Calculated properties

r²SCAN predicts that YGeF₇ (P2₁/c) has a nearest neighbours (Ge–F) of 1.79 Å and a nearest neighbours (Y–F) of 2.16 Å.
r²SCAN gives Cs₂RhAgH₆ (P3̄m1) a mean Bader basin volume (Cs) of 40.0 Å³, a mean Bader basin volume (Rh) of 16.9 Å³, a mean Bader basin volume (Ag) of 23.3 Å³ and a mean Bader basin volume (H) of 10.0 Å³.
r²SCAN gives Ta₃Zn₂N (P4₁32) an elastic constant (C11) of 389 GPa, an elastic constant (C12) of 142 GPa and an elastic constant (C44) of 140 GPa.
r²SCAN predicts that PtAu₆In (Amm2) has a unscreened plasma energy of free electrons of 6.52 eV, a least unscreened plasma energy over polarisations of 5.32 eV, a plasmonic quality −ε1/ε2 at 633 nm of 0.99, a sunlight absorbed by an opaque piece of 28 %, a daylight through a 10 nm film of 34 % and a width of hyperbolic range of 0.00 eV.
r²SCAN gives ZrPd₁₂Au₆ (R3̄) a mean Bader basin volume (Zr) of 12.2 Å³, a mean Bader basin volume (Pd) of 15.6 Å³ and a mean Bader basin volume (Au) of 17.3 Å³.
r²SCAN predicts that Li₂PaWO₆ (P1̄) has a field gradient Vzz (Li) of 0.17 ×10²¹ V/m², a field gradient's asymmetry (Li) of 0.19, a quadrupole coupling size (Li) of 0.161 MHz, a highest NQR line (Li) of 0.081 MHz, a field gradient Vzz (W) of 9.23 ×10²¹ V/m² and a field gradient's asymmetry (W) of 0.68.
r2SCAN+rVV10 predicts that SrPt2SnBi (P21/m) has a formation energy of -0.75 eV/atom.
r2SCAN+rVV10 shifted to the HSE06 gap gives Ca3AlSb3 (Cmce) a refractive index at 589 nm (along a) of 4.07, a refractive index at 589 nm (along b) of 3.89 and a refractive index at 589 nm (along c) of 3.84.
r2SCAN+U gives Li₂FeV(PO₄)₂ (P2₁/m) a field gradient Vzz (Fe) of 17.3 ×10²¹ V/m², a field gradient's asymmetry (Fe) of 0.36, a field gradient Vzz (V) of 1.23 ×10²¹ V/m², a field gradient's asymmetry (V) of 0.82, a quadrupole coupling size (V) of 1.54 MHz and a highest NQR line (V) of 0.307 MHz.
r²SCAN predicts that V2PdPt (Cmmm) has a volume of 14.2 Å³/atom.
r²SCAN predicts that Na₃CrV₃S₈ (R3m) has a field gradient Vzz (Na) of -0.51 ×10²¹ V/m², a field gradient's asymmetry (Na) of 0.56, a quadrupole coupling size (Na) of 1.28 MHz, a highest NQR line (Na) of 0.671 MHz, a field gradient Vzz (Cr) of -0.25 ×10²¹ V/m² and a field gradient's asymmetry (Cr) of 0.01.
r²SCAN gives Ba(OH)F (Pmn21) a computed band gap of 4.97 eV.